Simulation summary

Calculations on initially bare tetragonal SrTiO3(001), TiO2-ended, after replacing 9.9 O per nm² by S (surface unit cell of 1.21 nm²) with r2SCAN+rVV10 (remark: a rebuilt layer, which a real surface needn't reach; from a provisional projection) yield a mean pre-modification ICOHP of the unbroken back bonds to O for a lifted surface Ti atom that binds 3 added S of -5.05 eV and an average ICOHP(Ti–O) after modification over the back bonds that remain intact for a lifted surface Ti bound to 3 added S of -5.59 eV.